Simulation summary

Compound, Space group, Case, Functional, Substitution energy [eV]
Ta2GaC MAX phase, #194, "Ga-site Ag (Ag_Ga), 1 in every 8 substituted", r2SCAN, 1.27